Computed values

Formula & Space group & Case & Theory & Remark & Result \\
\hline
Al7BN8 & Cm & Ir at the Al position, an ordered alloy, on the 4b site with 4 N neighbours at a mean 1.90 Å & DD-RSH-CAM & spin-orbit coupling matters here, and is left out; less sure for a partly filled d or f shell & (−/0) acceptor level above the valence band 3.23 eV; (−/0) acceptor level below the conduction band 2.66 eV; (2−/−) double acceptor level above the valence band 3.97 eV; (2−/−) double acceptor level below the conduction band 1.92 eV; (3−/2−) triple acceptor level above the valence band 4.61 eV; (3−/2−) triple acceptor level below the conduction band 1.28 eV \\
cubic O3Sc2 & Ia-3 & Sr at the Sc position, on the 8a site with 6 O neighbours at a mean 2.12 Å & HSE06 & the host's gap may be too narrow; not checked against measurements & (−/+) transition level above the valence band 0.95 eV; (−/+) transition level below the conduction band 4.76 eV \\
zircon-type HfO4Si & - & interstitial Au & G₀W₀@r2SCAN + r2SCAN relaxation energies & a lower state may be missing; spin-orbit coupling matters here, and is left out; less sure for a partly filled d or f shell; the carriers may be the host's own; an unsure finite-size correction; the host's gap may be too narrow; not converged with the cell's size; not checked against measurements & (2+/3+) triple donor level above the valence band 1.22 eV \\
monoclinic HfO2 & P21/c & defect pair of Al at the Hf position and Al at the Hf position, net spin 0 μB at charge 0 and 1 μB at charge -1, in a metastable form at charge -1 & HSE06 & one charge is never the lowest (negative U) & (−/0) acceptor level above the valence band 2.41 eV; (−/0) acceptor level below the conduction band 3.31 eV \\
monoclinic Ga2O3 & - & defect pair of Ca at the Ga position and a vacant Ga site, on the Ga site with 4 O neighbours at a mean 1.84 Å and the Ga site with 6 O neighbours at a mean 2.00 Å, net spin 1 μB at charge +1 and 2 μB at charge 0 & DD-r2SCAN & the same atoms are lower as another defect; the spin is unsure; may be a broken-symmetry spin state & (0/+) donor level above the valence band 1.89 eV; (0/+) donor level below the conduction band 3.65 eV \\
free-standing 2H-MoSe2 monolayer with an adsorbed Fe atom & - & - & r2SCAN+rVV10 & such values missed their lab check & (0/+) donor level above the valence band 0.74 eV; (0/+) donor level below the conduction band 0.83 eV; (+1/0) charge transition level relative to the vacuum level -4.84 eV \\
ferroelectric LiTaO3 & R3c & P on Ta's site & r2SCAN with HSE06 band edges & the host's gap is unsure & (2−/0) transition level above the valence band 4.37 eV; (2−/0) transition level below the conduction band 1.07 eV \\
wurtzite GaN & - & defect pair of Sn at the Ga position and interstitial H, net spin 1 μB at charge +1 and 0 μB at charge 0, in a metastable form at charge 0 & HISS & one charge is never the lowest (negative U); this method missed its lab check & (0/+) donor level above the valence band 2.54 eV; (0/+) donor level below the conduction band 1.52 eV \\
beta-N4Si3 & - & defect pair of a vacant N site and interstitial H, on the N site with 3 Si neighbours at a mean 1.74 Å, net spin 1 μB at charge -1 and 0 μB at charge -2, in a metastable form at charge -2 & DD-r2SCAN & one charge is never the lowest (negative U) & (2−/−) double acceptor level above the valence band 4.68 eV; (2−/−) double acceptor level below the conduction band 2.27 eV \\
sphalerite (SZn) & - & Ti at the Zn position, in its lowest form at each charge & r2SCAN & not checked against measurements & (0/+) donor level above the valence band 1.50 eV; pressure coefficient of the (+1/0) charge transition level with respect to the valence band edge -8 meV/GPa; pressure derivative of the (+1/0) level depth below the conduction-band minimum 67 meV/GPa \\
argutite (GeO2) & - & Os at the Ge position, net spin 2 μB at charge 0 and 1 μB at charge -1 & r2SCAN & one charge would lose its carrier to a band; this method missed its lab check & (−/0) acceptor level above the valence band 2.96 eV; (−/0) acceptor level below the conduction band -0.45 eV \\
rutile SnO2 & P42/mnm & P on O's site, net spin 0 μB at charge +7 and 1 μB at charge +6, in a metastable form at charge +6 & DD-r2SCAN & it has rearranged away from the named sites; one charge is never the lowest (negative U); an unsure charge correction & (6+/7+) transition level above the valence band 1.97 eV; (6+/7+) transition level below the conduction band 2.02 eV \\